Relaxed structures from a DFT study of one triplet O2 molecule in amorphous TiO2

They can include metastable forms, forms that only their symmetry keeps from distorting, and reference structures, such as a clean host or a free molecule. Many lattices were held, and may come from another functional. Learned potentials proposed many of the starting structures, and made any amorphous part.

A cell of the film with one added O2 (74 O and 36 Ti atoms, net moment 2 μB), relaxed in r2SCAN+rVV10:
110
Lattice="10.6624 0.0997 0.0212 0.0999 10.5433 0.1123 0.0217 0.1179 11.0755" pbc="T T T"
O 6.578 1.881 0.135
Ti 7.06 3.61 0.211
O 7.487 5.673 0.309
O 0.257 9.093 0.369
O 3.111 9.168 0.481
Ti 9.115 6.455 0.583
Ti 5.012 8.768 0.812
O 9.687 1.153 1.049
O 10.286 5.111 0.99
Ti 9.822 2.937 1.09
Ti 9.313 9.939 1.298
O 5.648 3.928 1.523
O 3.222 1.092 1.596
Ti 1.389 4.976 1.645
Ti 1.614 8.598 1.581
O 9.062 7.907 1.726
O 3.508 2.258 1.819
Ti 4.74 5.588 1.775
O 1.495 6.848 1.799
O 0.859 3.041 1.929
O 8.143 3.501 1.884
O 5.89 9.809 1.943
O 4.431 7.476 2.22
O 3.301 4.942 2.665
O 0.274 9.206 2.878
O 2.673 9.315 3.018
Ti 6.632 3.42 3.137
O 8.547 10.013 3.076
O 6.112 5.576 3.319
O 6.927 1.632 3.353
O 0.788 4.793 3.527
O 9.057 6.124 3.504
O 9.7 2.127 3.603
Ti 9.371 8.136 3.595
Ti 6.067 10.545 3.592
O 4.348 0.677 3.802
O 1.648 1.211 3.758
Ti 0.663 2.834 3.843
Ti 3.766 8.081 3.933
O 4.862 3.261 4.157
Ti 8.723 0.799 4.426
O 7.748 7.923 4.433
O 5.281 8.827 4.404
Ti 1.31 10.006 4.369
O 7.581 3.976 4.626
Ti 3.731 4.522 4.609
Ti 7.442 6.007 4.559
Ti 10.365 5.633 4.875
O 3.782 6.468 4.917
O 10.593 7.52 4.941
Ti 3.411 1.611 5
O 2.418 3.297 5.045
O 10.246 10.334 5.141
O 7.101 10.374 5.208
O 2.246 8.564 5.262
O 10.467 3.675 5.511
Ti 6.687 8.687 5.938
O 2.186 0.491 5.954
O 8.784 5.568 5.991
O 6.284 6.752 6.016
O 1.22 5.588 6.09
O 8.479 1.634 6.171
O 4.667 1.511 6.314
Ti 8.428 3.619 6.323
O 4.48 4.642 6.516
Ti 1.36 7.477 6.563
Ti 4.583 6.426 6.755
O 8.284 8.876 6.935
O 5.217 9.069 6.968
Ti 0.895 4.051 7.213
O 6.985 3.754 7.286
O 2.855 6.909 7.499
Ti 5.072 0.273 7.564
Ti 8.635 0.197 7.665
Ti 1.496 0.374 7.676
O 10.549 7.213 7.743
O 1.238 9.124 7.671
O 10.368 1.092 7.86
O 1.721 2.551 7.936
O 9.773 3.812 7.889
Ti 5.374 3.581 8.269
Ti 8.948 7.733 8.312
O 6.912 10.424 8.357
O 3.492 10.657 8.407
O 4.859 6.472 8.635
O 5.464 1.899 8.748
O 1.448 4.973 8.677
O 7.487 6.724 8.694
O 9.535 9.453 8.929
O 3.729 4.198 9.016
O 8.322 1.414 9.13
Ti 9.822 2.512 9.185
Ti 3.071 6.034 9.448
Ti 0.618 8.65 9.58
O 6.216 4.387 9.741
O 1.484 10.42 9.731
Ti 2.165 3.354 9.771
O 1.937 7.445 9.914
Ti 6.254 6.4 9.956
Ti 6.771 0.606 10.107
Ti 3.175 0.188 10.162
O 9.735 7.343 10.158
O 3.121 1.947 10.352
O 0.472 2.685 10.398
O 5.139 10.3 10.458
O 8.819 3.449 10.553
O 6.207 7.962 10.919
O 2.225 4.758 11.079
O 4.416 6.08 11.063
O 8.005 10.085 11.181

A cell of the film with one added O2 (74 O and 36 Ti atoms, net moment 2 μB), relaxed in r2SCAN+rVV10:
110
Lattice="10.6624 0.0997 0.0212 0.0999 10.5433 0.1123 0.0217 0.1179 11.0755" pbc="T T T"
O 2.207 4.583 0.054
O 4.396 5.951 0.128
O 8.012 9.901 0.135
Ti 6.981 3.585 0.192
O 7.488 5.627 0.342
O 0.282 9.054 0.332
O 3.213 9.085 0.454
Ti 9.11 6.431 0.59
Ti 5.08 8.807 0.939
O 9.66 1.155 1.018
O 10.285 5.112 1.019
O 1.67 0.655 1.115
Ti 9.774 2.946 1.131
Ti 9.396 9.922 1.298
O 2.607 1.346 1.502
Ti 1.662 8.613 1.545
O 5.594 3.849 1.554
Ti 1.396 4.978 1.713
O 9.084 7.887 1.727
O 1.541 6.856 1.786
O 8.076 3.466 1.894
O 0.806 3.078 1.96
Ti 4.729 5.547 1.954
O 5.909 9.886 2.1
O 4.489 7.479 2.3
O 3.279 4.921 2.757
O 0.298 9.181 2.856
O 2.692 9.354 2.986
O 8.648 10.013 3.057
Ti 6.61 3.419 3.161
O 4.162 1.023 3.316
O 6.908 1.634 3.44
O 6.111 5.493 3.35
O 9.07 6.113 3.531
Ti 5.714 0.153 3.612
O 9.665 2.153 3.562
O 0.793 4.817 3.565
Ti 9.364 8.129 3.57
O 1.636 1.303 3.796
Ti 0.6 2.868 3.872
Ti 3.728 8.101 3.961
O 7.683 7.907 4.332
Ti 8.669 0.784 4.373
O 4.813 3.285 4.356
Ti 1.278 10.035 4.352
O 5.148 9.001 4.5
Ti 7.44 5.974 4.616
O 7.588 3.964 4.66
Ti 3.398 1.684 4.804
Ti 3.76 4.602 4.928
Ti 10.348 5.649 4.908
O 3.848 6.533 4.944
O 10.541 7.548 4.973
O 10.252 10.375 5.125
O 2.171 8.603 5.196
O 7.17 10.324 5.17
O 2.404 3.344 5.257
O 10.436 3.69 5.511
O 4.8 0.872 5.724
O 2.187 0.529 5.917
Ti 6.765 8.643 5.858
O 8.786 5.586 6.025
O 6.325 6.717 5.972
O 1.204 5.62 6.116
O 8.476 1.639 6.169
Ti 8.461 3.603 6.348
Ti 1.283 7.524 6.521
O 4.494 4.794 6.672
O 8.303 8.864 6.914
Ti 4.617 6.9 6.969
O 5.261 8.751 7.031
Ti 0.998 4.014 7.186
O 2.87 7.14 7.316
Ti 5.079 0.278 7.401
O 7.067 3.823 7.364
Ti 8.677 0.22 7.626
Ti 1.533 0.379 7.614
O 1.15 9.153 7.597
O 10.565 7.226 7.834
O 10.385 1.087 7.871
O 9.848 3.772 7.887
O 1.812 2.468 7.964
O 5.143 2.05 8.1
Ti 5.338 3.794 8.133
Ti 8.927 7.737 8.331
O 3.558 10.517 8.306
O 6.853 10.487 8.282
O 1.496 4.88 8.648
O 7.401 6.817 8.738
O 4.762 6.535 8.797
O 9.499 9.443 8.934
O 8.328 1.384 9.104
Ti 9.826 2.521 9.216
O 3.751 4.215 9.165
Ti 0.631 8.585 9.507
Ti 2.22 3.224 9.727
O 1.561 10.319 9.671
O 6.202 4.44 9.751
Ti 3.111 5.914 9.82
O 1.944 7.391 9.879
Ti 6.249 6.418 10.046
Ti 6.852 0.488 10.101
O 9.707 7.319 10.164
Ti 3.347 10.612 10.187
O 3.247 1.837 10.273
O 0.504 2.667 10.402
O 5.217 10.262 10.464
O 8.799 3.429 10.576
O 6.536 1.983 11.018
O 6.245 7.934 11.094

A cell of the film with one added O2 (74 O and 36 Ti atoms, net moment 2 μB), relaxed in r2SCAN+rVV10:
110
Lattice="10.6624 0.0997 0.0212 0.0999 10.5433 0.1123 0.0217 0.1179 11.0755" pbc="T T T"
Ti 6.967 3.613 0.181
O 8.006 9.862 0.168
O 7.554 5.657 0.331
O 4.43 5.934 0.287
O 0.274 9.164 0.438
Ti 9.187 6.419 0.547
O 3.187 9.37 0.6
Ti 9.849 2.967 0.996
O 10.231 5.053 1.005
Ti 5.033 8.863 1.025
O 9.621 1.171 1.073
Ti 9.359 9.968 1.365
O 5.65 3.858 1.593
Ti 1.705 8.525 1.587
O 9.136 7.848 1.741
Ti 1.426 4.903 1.773
O 8.141 3.45 1.862
O 0.776 3.019 1.954
O 1.517 6.799 1.965
O 3.146 4.466 2.136
Ti 4.606 5.521 2.198
O 5.911 9.917 2.152
O 4.457 7.537 2.254
O 0.3 9.191 2.861
Ti 6.76 3.419 3.058
O 2.687 9.25 3.051
O 8.629 9.963 3.103
O 4.145 1.14 3.257
O 6.236 5.476 3.304
O 6.869 1.626 3.455
O 0.831 4.755 3.604
O 9.111 6.049 3.556
Ti 9.416 8.122 3.552
Ti 5.611 0.187 3.653
O 1.675 1.323 3.71
O 9.642 2.104 3.655
Ti 0.59 2.832 3.876
O 3.723 6.009 3.918
Ti 3.652 7.968 4.099
Ti 1.253 10.113 4.322
Ti 8.648 0.769 4.411
O 7.763 7.877 4.391
O 5.097 8.928 4.518
O 4.407 3.455 4.553
Ti 7.466 5.938 4.605
O 7.532 3.929 4.695
Ti 3.414 1.819 4.778
Ti 10.327 5.602 4.924
O 10.623 7.476 4.943
O 10.223 10.334 5.139
O 2.041 8.69 5.21
O 7.108 10.332 5.178
Ti 3.403 4.8 5.308
O 2.163 3.238 5.442
O 10.34 3.697 5.49
O 4.761 0.887 5.689
Ti 6.808 8.686 5.833
O 2.121 0.551 5.906
O 1.448 5.528 6.027
O 8.752 5.55 6.024
O 6.295 6.711 5.972
O 3.472 7.086 5.966
O 8.417 1.595 6.206
Ti 8.376 3.564 6.371
Ti 1.287 7.449 6.406
O 4.453 4.899 6.843
O 8.296 8.905 6.964
Ti 0.958 3.783 7.077
Ti 4.874 6.987 7.103
O 5.38 8.825 7.112
Ti 5.062 0.352 7.407
O 6.987 3.821 7.4
O 10.454 7.059 7.472
Ti 8.691 0.18 7.637
Ti 1.552 0.372 7.592
O 1.208 9.024 7.664
O 10.397 1.017 7.787
O 9.757 3.632 7.815
O 1.806 2.346 8.043
O 5.026 2.112 8.116
Ti 5.291 3.842 8.218
O 2.445 6.857 8.174
Ti 9.028 7.69 8.324
O 3.032 8.016 8.257
O 3.557 10.589 8.34
O 6.837 10.599 8.301
O 1.271 4.69 8.519
O 7.442 6.869 8.757
O 4.799 6.595 8.931
O 9.62 9.386 8.928
O 8.423 1.263 9.189
Ti 9.804 2.485 9.209
O 3.674 4.305 9.266
Ti 2.156 3.305 9.722
O 1.567 10.399 9.716
O 6.162 4.492 9.796
Ti 0.681 8.732 9.761
Ti 6.853 0.466 10.134
Ti 3.166 5.977 10.119
Ti 6.307 6.498 10.109
O 9.861 7.272 10.095
Ti 3.259 0.228 10.167
O 0.446 2.654 10.437
O 1.964 7.571 10.42
O 8.765 3.441 10.487
O 5.202 10.341 10.48
O 3.095 1.935 10.557
O 6.563 2.008 10.984
O 1.999 4.835 10.977
O 6.181 8.009 11.086

A cell of the film with one added O2 (74 O and 36 Ti atoms, net moment 2 μB), relaxed in r2SCAN+rVV10:
110
Lattice="10.6624 0.0997 0.0212 0.0999 10.5433 0.1123 0.0217 0.1179 11.0755" pbc="T T T"
Ti 6.963 3.618 0.181
O 8.005 9.856 0.165
O 7.556 5.658 0.328
O 4.442 5.929 0.293
O 0.27 9.167 0.429
Ti 9.193 6.414 0.541
O 3.195 9.394 0.602
Ti 9.849 2.963 0.999
O 10.23 5.048 1.009
Ti 5.032 8.87 1.026
O 9.616 1.168 1.072
Ti 9.356 9.964 1.364
O 5.649 3.857 1.594
Ti 1.711 8.508 1.559
O 9.134 7.841 1.735
Ti 1.427 4.899 1.778
O 8.14 3.448 1.86
O 0.778 3.015 1.954
O 1.506 6.792 1.976
O 3.148 4.476 2.153
Ti 4.611 5.529 2.209
O 4.447 7.538 2.25
O 5.916 9.914 2.156
O 0.296 9.182 2.844
O 2.681 9.241 3.035
Ti 6.76 3.415 3.057
O 8.626 9.957 3.099
O 4.14 1.128 3.255
O 6.237 5.476 3.305
O 6.866 1.623 3.455
Ti 9.418 8.113 3.547
O 0.824 4.748 3.606
O 9.108 6.046 3.558
Ti 5.609 0.181 3.658
O 1.669 1.315 3.701
O 9.638 2.101 3.652
Ti 0.586 2.827 3.876
O 3.735 6.017 3.941
Ti 3.643 7.974 4.102
Ti 1.245 10.104 4.296
Ti 8.646 0.762 4.407
O 7.769 7.875 4.4
O 5.092 8.927 4.52
O 4.409 3.443 4.555
Ti 7.463 5.938 4.612
O 7.528 3.927 4.694
Ti 3.405 1.803 4.774
Ti 10.324 5.6 4.926
O 10.628 7.469 4.937
O 10.221 10.328 5.128
O 2.032 8.691 5.196
O 7.109 10.327 5.178
Ti 3.407 4.779 5.303
O 2.158 3.228 5.431
O 10.336 3.692 5.49
O 4.764 0.885 5.685
Ti 6.818 8.684 5.845
O 2.128 0.548 5.896
O 1.451 5.52 6.029
O 8.748 5.546 6.024
O 6.287 6.715 5.973
O 3.453 7.117 5.994
O 8.416 1.59 6.204
Ti 8.369 3.557 6.369
Ti 1.297 7.446 6.403
O 4.447 4.904 6.838
O 8.304 8.908 6.971
Ti 0.952 3.777 7.072
Ti 4.867 6.998 7.106
O 5.386 8.83 7.119
Ti 5.067 0.357 7.404
O 6.98 3.818 7.396
O 10.456 7.058 7.462
Ti 8.703 0.182 7.637
Ti 1.56 0.373 7.581
O 1.213 9.028 7.652
O 10.405 1.018 7.778
O 9.749 3.628 7.81
O 1.813 2.35 8.034
O 5.017 2.12 8.112
Ti 5.285 3.848 8.216
O 2.419 6.851 8.204
Ti 9.042 7.688 8.331
O 3.006 8.011 8.304
O 3.561 10.59 8.335
O 6.844 10.613 8.298
O 1.248 4.68 8.523
O 7.449 6.874 8.76
O 4.799 6.603 8.931
O 9.634 9.385 8.933
O 8.438 1.257 9.194
Ti 9.802 2.494 9.214
O 3.668 4.321 9.262
Ti 2.15 3.319 9.714
O 1.574 10.404 9.709
O 6.16 4.495 9.793
Ti 0.692 8.747 9.757
Ti 6.86 0.468 10.131
Ti 3.173 5.987 10.134
Ti 6.31 6.502 10.108
O 9.88 7.264 10.091
Ti 3.27 0.243 10.163
O 0.449 2.652 10.439
O 3.099 1.949 10.547
O 8.766 3.445 10.487
O 1.98 7.595 10.475
O 5.208 10.348 10.476
O 6.569 2.012 10.978
O 2 4.844 10.982
O 6.176 8.013 11.085

A cell of the film with one added O2 (74 O and 36 Ti atoms, net moment 2 μB), relaxed in r2SCAN+rVV10:
110
Lattice="10.7919 -0.0655 -0.2693 -0.0672 10.9667 -0.2822 -0.2748 -0.2858 10.7165" pbc="T T T"
O 9.63 9.515 -0.275
O 10.635 1.473 -0.21
O 7.003 10.333 -0.108
O 8.325 5.31 0.009
O 1.127 6.566 0.032
Ti 3.153 10.071 -0.017
Ti 7.206 3.365 0.13
O 1.514 10.678 0.07
Ti 6.542 6.62 0.194
O 2.658 2.599 0.31
Ti 4.155 3.653 0.417
O 5.92 4.855 0.426
Ti 10.618 10.778 0.52
O 4.228 0.578 0.74
Ti 0.976 2.887 0.828
O 6.735 1.647 0.926
O 5.459 7.804 0.999
O 3.19 6.574 1.307
O 10.278 6.058 1.447
O 9.169 0.683 1.706
O 3.237 9.337 1.683
O 8.141 3.496 1.757
O 7.652 6.908 1.829
Ti 7.393 0.013 2
O 1.706 4.398 1.954
Ti 8.72 5.315 2.039
Ti 1.498 6.313 2.004
O 4.555 3.593 2.235
O 0.458 2.329 2.544
Ti 4.933 8.667 2.517
O 0.413 10.154 2.471
O 5.807 10.187 2.456
Ti 9.164 2.209 2.948
O 8.296 9.571 2.888
O 9.91 4.055 3.143
O 1.454 7.8 3.078
O 7.408 1.382 3.292
Ti 2.185 9.61 3.316
Ti 7.847 7.724 3.63
Ti 1.126 3.858 3.673
Ti 10.005 9.912 3.685
O 5.92 7.632 3.845
O 8.376 5.844 3.892
O 9.843 8.011 3.897
Ti 4.508 3.842 3.973
O 1.022 5.674 3.981
O 2.882 0.3 4.143
O 10.055 0.895 4.098
O 3.925 5.653 4.115
O 3.702 8.672 4.058
O 2.714 3.159 4.468
O 4.971 2.044 4.666
O 8.614 2.74 4.827
O 1.016 9.473 4.836
O 6.123 4.319 4.862
Ti 0.69 7.398 4.908
Ti 9.464 4.642 4.982
Ti 6.791 1.723 5.052
Ti 4.22 7.101 5.069
Ti 3.109 1.483 5.417
O 7.839 8.281 5.442
O 0.259 3.523 5.5
Ti 10.386 1.813 5.713
O 10.302 6.199 5.721
O 2.428 7.201 5.711
O 9.684 10.303 5.692
O 7.05 0.114 5.802
O 1.333 1.099 6.229
Ti 8.007 9.775 6.438
O 8.455 4.714 6.483
Ti 6.575 4.634 6.597
O 6.614 2.624 6.743
O 4.878 5.893 6.653
O 4.173 0.808 6.806
O 4.351 8.251 6.928
Ti 0.745 10.301 6.874
Ti 9.059 6.748 7.111
O 0.601 8.303 7.067
O 7.149 6.447 7.244
O 9.553 2.086 7.278
O 3.689 3.286 7.274
O 2.564 9.878 7.358
Ti 2.318 7.956 7.529
Ti 4.554 10.152 7.517
O 6.4 9.189 7.721
O 8.854 8.461 7.766
Ti 5.212 2.309 7.905
Ti 5.76 7.377 7.988
O 1.01 3.913 8.107
Ti 3.933 4.929 8.079
O 2.498 6.148 8.129
O 5.75 4.186 8.314
O 8.305 -0.16 8.544
O 0.124 0.096 8.519
O 5.763 0.616 8.538
O 1.283 2.787 8.506
O 9.742 6.03 8.55
Ti 9.354 1.258 8.864
O 4.817 6.481 9.305
Ti 7.894 9.168 9.345
O 4.316 9.835 9.274
O 7.98 2.414 9.58
O 7.079 7.503 9.61
O 2.485 8.178 9.571
O 3.222 4.583 9.908
O 4.998 2.39 9.97
Ti 9.879 5.355 10.235
Ti 2.608 6.438 10.215
Ti 5.408 0.418 10.417
O -0.281 3.785 10.51

A cell of the film with one added O2 (74 O and 36 Ti atoms, net moment 2 μB), relaxed in r2SCAN+rVV10:
110
Lattice="10.7919 -0.0655 -0.2693 -0.0672 10.9667 -0.2822 -0.2748 -0.2858 10.7165" pbc="T T T"
O 9.619 9.527 -0.284
O 10.665 1.467 -0.211
O 7 10.337 -0.109
O 8.351 5.273 0
O 1.126 6.583 0.037
Ti 3.158 10.033 -0.025
O 1.519 10.642 0.049
Ti 7.229 3.359 0.129
Ti 6.552 6.631 0.215
Ti 4.204 3.683 0.445
O 5.936 4.857 0.422
O 2.718 2.605 0.515
Ti 10.628 10.771 0.511
O 4.226 0.542 0.74
O 6.73 1.642 0.94
Ti 1.001 2.897 0.858
O 5.46 7.805 1.008
O 3.201 6.528 1.286
O 10.289 6.027 1.438
O 9.181 0.671 1.72
O 3.24 9.311 1.681
O 8.172 3.476 1.752
O 7.664 6.893 1.819
Ti 7.392 0.032 1.997
O 1.68 4.417 1.976
Ti 8.733 5.299 2.032
Ti 1.501 6.321 1.997
O 4.625 3.636 2.266
Ti 4.943 8.679 2.529
O 0.419 10.151 2.46
O 5.809 10.203 2.458
O 0.451 2.338 2.553
O 8.287 9.569 2.903
Ti 9.19 2.196 2.973
O 1.465 7.8 3.076
O 9.913 4.049 3.171
O 7.428 1.386 3.308
Ti 2.184 9.607 3.309
Ti 7.856 7.717 3.641
Ti 1.131 3.878 3.695
Ti 9.996 9.924 3.669
O 5.93 7.64 3.842
O 8.373 5.835 3.886
O 9.849 8.011 3.875
Ti 4.524 3.851 3.995
O 1.02 5.687 3.995
O 2.884 0.301 4.118
O 10.089 0.901 4.124
O 3.931 5.66 4.123
O 3.71 8.683 4.066
O 2.72 3.154 4.454
O 4.986 2.038 4.666
O 1.015 9.475 4.828
O 8.641 2.727 4.863
O 6.136 4.317 4.886
Ti 0.68 7.404 4.914
Ti 9.453 4.647 4.993
Ti 6.8 1.709 5.065
Ti 4.22 7.108 5.075
Ti 3.123 1.475 5.397
O 0.284 3.563 5.545
O 7.856 8.228 5.459
Ti 10.428 1.855 5.741
O 10.279 6.209 5.717
O 2.429 7.196 5.705
O 9.668 10.264 5.678
O 7.048 0.092 5.8
O 1.342 1.087 6.224
Ti 8.007 9.754 6.436
O 8.449 4.714 6.497
Ti 6.572 4.624 6.623
O 4.875 5.887 6.662
O 4.183 0.778 6.776
O 6.623 2.605 6.761
Ti 0.733 10.268 6.85
O 4.34 8.231 6.933
O 0.593 8.278 7.045
Ti 9.042 6.744 7.114
O 3.702 3.288 7.201
O 9.661 2.129 7.341
O 7.139 6.426 7.285
O 2.552 9.847 7.346
Ti 2.308 7.927 7.526
Ti 4.547 10.135 7.509
O 6.387 9.176 7.714
O 8.845 8.456 7.778
Ti 5.204 2.297 7.9
Ti 5.74 7.362 8.006
Ti 3.904 4.909 8.052
O 2.444 6.091 8.115
O 5.726 4.163 8.324
O 8.289 -0.159 8.525
O 0.086 0.022 8.505
O 5.743 0.61 8.539
O 9.75 6.029 8.547
O 1.536 2.456 8.678
O 2.345 1.545 8.77
Ti 9.375 1.238 8.875
O 4.777 6.468 9.305
Ti 7.882 9.175 9.338
O 4.311 9.819 9.267
O 7.993 2.387 9.588
O 7.055 7.508 9.621
O 2.492 8.143 9.552
O 3.208 4.533 9.889
O 5 2.382 9.987
Ti 9.907 5.322 10.214
Ti 2.612 6.4 10.199
Ti 5.399 0.411 10.421
O -0.188 3.778 10.436

A cell of the film with one added O2 (74 O and 36 Ti atoms, net moment 2 μB), relaxed in r2SCAN+rVV10:
110
Lattice="10.7919 -0.0655 -0.2693 -0.0672 10.9667 -0.2822 -0.2748 -0.2858 10.7165" pbc="T T T"
O 9.486 10.082 -0.483
O 10.692 1.599 -0.281
O 10.573 7.977 -0.295
Ti 3.43 6.846 -0.153
O 6.919 10.303 -0.156
O 8.546 5.358 -0.038
Ti 3.123 10.088 -0.037
O 1.5 10.722 0.046
Ti 7.248 3.262 0.111
Ti 6.712 6.585 0.132
O 2.74 2.59 0.172
O 1.56 6.409 0.215
Ti 4.216 3.636 0.422
O 6.094 4.833 0.359
O 5.292 7.641 0.708
Ti 10.679 0.049 0.814
O 4.232 0.551 0.791
Ti 1.1 2.938 0.77
O 6.733 1.605 0.911
O 10.423 5.965 1.478
O 3.171 9.258 1.614
O 9.108 0.715 1.722
O 8.185 3.478 1.716
O 3.429 6.636 1.746
O 7.664 6.934 1.728
Ti 8.808 5.301 1.943
Ti 7.318 -0.072 2.007
O 1.861 4.309 2.001
Ti 1.669 6.238 2.113
O 4.638 3.578 2.211
O 5.816 9.885 2.325
O 0.486 2.272 2.448
Ti 4.852 8.378 2.42
O 0.398 10.142 2.419
O 8.307 9.567 2.821
Ti 9.113 2.171 2.944
O 9.926 3.987 3.132
O 1.379 7.774 3.101
O 7.335 1.323 3.272
Ti 2.174 9.551 3.258
Ti 7.87 7.709 3.611
Ti 10.015 9.919 3.617
Ti 1.118 3.786 3.66
O 5.817 7.407 3.718
O 8.385 5.823 3.801
O 9.787 8.007 3.896
Ti 4.504 3.778 3.965
O 1.044 5.6 4.007
O 3.685 8.592 3.98
O 2.861 0.231 4.104
O 10.078 0.892 4.093
O 3.844 5.531 4.195
O 2.69 3.075 4.465
O 4.928 1.991 4.65
O 8.586 2.7 4.819
O 6.111 4.236 4.834
O 0.983 9.457 4.809
Ti 9.44 4.62 4.939
Ti 0.675 7.378 4.905
Ti 6.757 1.721 5.034
Ti 4.228 7.025 5.038
O 7.634 8.294 5.317
Ti 3.075 1.408 5.382
O 0.253 3.519 5.521
O 9.639 10.251 5.646
O 6.997 0.092 5.735
Ti 10.413 1.822 5.722
O 10.256 6.178 5.674
O 2.411 7.203 5.668
O 1.315 1.05 6.233
Ti 7.978 9.789 6.34
O 8.454 4.667 6.457
Ti 6.564 4.588 6.587
O 4.887 5.854 6.614
O 6.587 2.577 6.731
O 4.134 0.759 6.771
Ti 0.732 10.222 6.836
O 4.328 8.214 6.886
O 0.594 8.229 7.031
Ti 9.083 6.669 7.128
O 7.164 6.4 7.196
O 9.679 2.125 7.338
O 3.601 3.232 7.41
O 2.52 9.813 7.356
Ti 2.319 7.848 7.51
Ti 4.5 10.135 7.484
O 8.804 8.411 7.675
O 6.342 9.181 7.697
Ti 5.173 2.304 7.907
Ti 5.774 7.346 7.906
O 2.446 6.045 8.004
Ti 3.868 4.937 8.09
O 8.216 -0.146 8.324
O 5.751 4.156 8.27
O 0.08 -0.004 8.492
O 5.712 0.599 8.516
O 9.866 5.94 8.505
Ti 9.385 1.176 8.818
O 4.814 6.444 9.185
Ti 7.784 9.264 9.214
O 4.241 9.883 9.245
O 7.107 7.512 9.535
O 8.032 2.335 9.567
O 2.635 8.076 9.629
O 0.102 8.24 9.731
O 5.042 2.381 9.962
O 3.351 4.699 10.047
Ti 10.149 5.401 10.234
Ti 5.363 0.404 10.4
O -0.019 3.841 10.374

A cell of the film with one added O2 (74 O and 36 Ti atoms, net moment 2 μB), relaxed in r2SCAN+rVV10:
110
Lattice="10.7919 -0.0655 -0.2693 -0.0672 10.9667 -0.2822 -0.2748 -0.2858 10.7165" pbc="T T T"
Ti 10.358 5.815 -0.384
O 9.636 9.584 -0.327
O 10.634 1.561 -0.211
Ti 3.333 6.912 -0.178
O 7.006 10.374 -0.146
O 8.433 5.469 0.033
Ti 3.14 10.16 -0.01
Ti 7.211 3.376 0.128
O 1.502 10.77 0.053
O 1.361 6.628 0.21
Ti 6.627 6.646 0.154
O 2.657 2.668 0.319
Ti 4.152 3.695 0.448
O 6.005 4.907 0.394
Ti 10.602 10.844 0.514
O 5.203 7.716 0.736
O 4.253 0.631 0.785
O 6.753 1.687 0.898
Ti 0.97 2.955 0.858
O 10.298 6.197 1.533
O 9.141 0.738 1.674
O 8.131 3.569 1.749
O 3.302 6.668 1.685
O 3.175 9.36 1.66
O 7.55 7.025 1.792
Ti 7.383 -0.007 2.008
O 1.721 4.437 2.024
Ti 8.719 5.414 2.002
Ti 1.546 6.364 2.125
O 4.58 3.673 2.239
O 5.85 9.94 2.334
Ti 4.853 8.484 2.442
O 0.399 10.213 2.46
O 0.4 2.387 2.559
O 8.335 9.626 2.825
Ti 9.125 2.268 2.913
O 9.876 4.136 3.132
O 1.373 7.872 3.167
O 7.35 1.371 3.268
Ti 2.185 9.645 3.315
Ti 7.82 7.819 3.641
Ti 1.09 3.916 3.714
Ti 10.013 9.978 3.691
O 5.788 7.496 3.775
O 8.344 5.946 3.872
Ti 4.478 3.88 3.992
O 9.761 8.096 4.01
O 3.68 8.691 4.02
O 2.86 0.333 4.142
O 9.99 0.944 4.093
O 0.988 5.72 4.062
O 3.814 5.635 4.221
O 2.669 3.181 4.491
O 4.923 2.089 4.661
O 8.549 2.818 4.776
O 6.097 4.341 4.856
O 0.981 9.557 4.858
Ti 6.758 1.838 5.022
Ti 9.42 4.712 4.969
Ti 0.664 7.475 4.976
Ti 4.21 7.12 5.073
O 7.57 8.503 5.316
Ti 3.066 1.515 5.419
O 0.194 3.569 5.512
Ti 10.347 1.847 5.707
O 2.397 7.301 5.727
O 9.641 10.369 5.705
O 7.025 0.245 5.804
O 10.266 6.243 5.757
O 1.288 1.145 6.232
Ti 7.946 9.899 6.411
O 8.457 4.743 6.515
Ti 6.563 4.685 6.606
O 4.881 5.951 6.647
O 6.579 2.684 6.736
O 4.126 0.859 6.807
O 4.327 8.311 6.922
Ti 0.721 10.337 6.888
O 0.581 8.342 7.095
O 7.16 6.525 7.16
Ti 9.091 6.755 7.183
O 9.506 2.129 7.262
O 3.658 3.353 7.355
O 2.525 9.922 7.401
Ti 4.516 10.221 7.515
Ti 2.305 7.978 7.572
O 8.805 8.505 7.665
O 6.367 9.264 7.714
Ti 5.188 2.398 7.92
Ti 5.774 7.443 7.928
O 0.979 3.956 8.143
Ti 3.89 5.039 8.111
O 2.485 6.179 8.081
O 5.769 4.254 8.309
O 8.28 -0.102 8.531
O 0.096 0.148 8.528
O 5.735 0.685 8.529
O 1.233 2.821 8.529
O 9.833 6.164 8.645
Ti 9.354 1.308 8.856
O 4.806 6.517 9.226
Ti 7.889 9.232 9.308
O 4.285 9.926 9.276
O 7.078 7.544 9.544
O 8.012 2.487 9.575
O 2.573 8.188 9.652
O 4.991 2.452 9.978
O 3.267 4.758 10.064
Ti 5.402 0.47 10.407
O -0.228 3.908 10.581
